First-principles data

We ran r2SCAN+rVV10 on Be-doped zincblende Al0.75Sc0.25N (12.5% cation substitution) with charge-compensating vacancies on 4.17% of the N sites (zero stress, one Al30Sc12Be6N46 special quasirandom structure (SQS)) and found that its Q_Bader(Al), mean is 2.48 e, its Q_Bader(Sc), mean is 1.86 e, its Q_Bader(Be), mean is 1.71 e and its Q_Bader(N), mean is -2.33 e.
When antipolar orthorhombic (Pbca) HfO2 doped with 6.25 cat.% Al, charge-compensated by oxygen vacancies on 1.56% of the O sites (in-plane lattice fixed to the polar phase's (001) plane at -2% biaxial strain, most stable orientation of this phase, one Hf30Al2O63 special quasirandom structure) is calculated with r2SCAN+rVV10, the Q_Bader(Al), mean is 2.60 e, the Q_Bader(Hf), mean is 2.72 e and the Q_Bader(O), mean is -1.38 e.
When polar orthorhombic (Pca21) ZrO2 with Al on 6.25% of the cation sites and compensating vacancies on 1.56% of the O sites ((001) epitaxial film, -2% biaxial strain, alloy modeled by one Zr30Al2O63 SQS) is calculated with r2SCAN+rVV10, the Q_Bader(Al), mean is 2.60 e, the Q_Bader(Zr), mean is 2.68 e and the Q_Bader(O), mean is -1.36 e.
We ran r2SCAN+rVV10 on h-BN-like Al0.75Sc0.25N with 12.5% Ti and 4.17% compensating vacancies on the cation sublattice, constrained to be planar (zero stress, one Al28Sc12Ti6N48 special quasirandom structure (SQS)) and found that its Q_Bader(Al), mean is 2.51 e, its Q_Bader(Ti), mean is 2.06 e, its Q_Bader(Sc), mean is 1.88 e and its Q_Bader(N), mean is -2.19 e.
We ran r2SCAN+rVV10 on wurtzite AlN with Lu on 33.3% of the cation sites ((0001) film at +1% biaxial strain, one quasi-random Al32Lu16N48 cell) and found that its Q_Bader(Al), mean is 2.49 e, its Q_Bader(Lu), mean is 1.93 e and its Q_Bader(N), mean is -2.30 e.
When aluminum and silicon co-doped monoclinic ZrO2 (P21/c) on 6.25% and 3.12% of cation sites respectively, with 1.56% of O sites vacant for charge compensation (zero stress, one Zr29Al2SiO63 special quasirandom structure (SQS)) is calculated with r2SCAN+rVV10 (remark: the monoclinic phase is strongly distorted), the Q_Bader(Al), mean is 2.60 e, the Q_Bader(Zr), mean is 2.68 e, the Q_Bader(Si), mean is 3.31 e and the Q_Bader(O), mean is -1.37 e.
When wurtzite AlN with Zn on 8.33% of the cation sites and Hf on 8.33% of the cation sites (stress-free, one quasi-random Al40Zn4Hf4N48 cell) is calculated with r2SCAN+rVV10, the Q_Bader(Al), mean is 2.50 e, the Q_Bader(Zn), mean is 1.09 e, the Q_Bader(Hf), mean is 2.33 e and the Q_Bader(N), mean is -2.37 e.
We ran r2SCAN+rVV10 on monoclinic (P21/c) Hf0.5Zr0.5O2 with Al on 12.5% of the cation sites and compensating vacancies on 3.12% of the O sites (clamped to the polar phase's (111) plane at 0% biaxial strain, in its own lowest orientation, one quasi-random Hf14Zr14Al4O62 cell) (remark: the monoclinic phase is strongly distorted) and found that its Q_Bader(Al), mean is 2.59 e, its Q_Bader(Hf), mean is 2.72 e, its Q_Bader(Zr), mean is 2.68 e and its Q_Bader(O), mean is -1.39 e.
When Ge-doped wurtzite AlN with Ge on 6.25% of cation sites and charge-compensating vacancies on 2.08% of cation sites (zero stress, one Al44Ge3N48 special quasirandom structure (SQS)) is calculated with r2SCAN+rVV10, the Q_Bader(Al), mean is 2.50 e, the Q_Bader(Ge), mean is 2.08 e and the Q_Bader(N), mean is -2.42 e.
We ran r2SCAN+rVV10 on wurtzite AlN with 16.7% B on the cation sublattice ((0001) epitaxial film, -1% biaxial strain, alloy modeled by one Al40B8N48 SQS) and found that its Q_Bader(Al), mean is 2.50 e, its Q_Bader(B), mean is 2.20 e and its Q_Bader(N), mean is -2.45 e.
When m-Hf0.5Zr0.5O2 (space group P21/c) with substitutional Al at 3.12% of cation sites and F at 1.56% of anion sites (zero stress, one Zr16Hf15AlO63F special quasirandom structure (SQS)) is calculated with r2SCAN+rVV10, the Q_Bader(Al), mean is 2.60 e, the Q_Bader(Hf), mean is 2.72 e, the Q_Bader(Zr), mean is 2.68 e, the Q_Bader(O), mean is -1.36 e and the Q_Bader(F), mean is -0.83 e.
We ran r2SCAN+rVV10 on wurtzite AlN with 41.7% Sc on the cation sublattice ((0001) epitaxial film, +3% biaxial strain, alloy modeled by one Al28Sc20N48 SQS) and found that its Q_Bader(Al), mean is 2.49 e, its Q_Bader(Sc), mean is 1.89 e and its Q_Bader(N), mean is -2.24 e.